Calculated properties

We ran DFT (r2SCAN) on ZrSc₂Si₂ (P4/mbm) and found that its average Bader volume per Sc atom is 11.8 Å^3, its average Bader volume per Zr atom is 21.1 Å^3 and its average Bader volume per Si atom is 25.5 Å^3.